ThCr2Si2-type YIr2Si2, pressure: 3 GPa | LDA | density of states within about 0.2 eV of the Fermi energy 0.339 states/eV per atom
rhombohedral Ga4P3 in R-3m | LDA (remark: doubtful) | density of states within about 0.2 eV of the Fermi energy 0.325 states/eV per atom